r²SCAN linear response gives rhombohedral Ba2CrRuO6 (barium chromium ruthenium oxide) in R-3m, rhombohedral (transition: Curie) a Weiss temperature from linear-response exchange parameters of -878 K and a magnon bandwidth from linear-response theory of 208 meV.
r²SCAN linear response predicts that TlCo2ScSe4 in P-3m1 (transition: Néel) has a Weiss temperature from linear-response exchange parameters of -416 K.
As measured, Cr2F5 (phase not stated) has a Curie-Weiss temperature of -95 K (magnetic susceptibility). r²SCAN linear response predicts that Cr$_{2}$F$_{5}$ (chromium(II,III) fluoride) in C2/m (transition: Néel) has a Weiss temperature from linear-response exchange parameters of -430 K.
r²SCAN linear response gives rhombohedral TlFeO2 (thallium iron oxide) in R-3c, rhombohedral (transition: Néel) a Weiss temperature from linear-response exchange parameters of -1408 K, a magnon bandwidth from linear-response theory of 171 meV and a spin-wave velocity (linear response) of 58.5 km/s.